formula, symmetry, system, theory, result
Pb₂ZrTiO₆, "Amm2, #38", (001) in-plane biaxial strain of +1.5%, DFT (PBEsol), "hole mass (harmonic mean over directions) 0.576 m_e; energy relative to the unstrained cell 3.706 meV/atom; mean in-plane stress, positive in tension 3.151 GPa"
TiSiS₄, "P4̄m2, #115", -, PBE+D3(BJ), hole mass (harmonic mean over directions) 1.053 m_e; shear modulus (Hill average) 16.74 GPa; Young's modulus (Hill average) 42.36 GPa; elastic constant C11 121.9 GPa; elastic constant C12 -1.99 GPa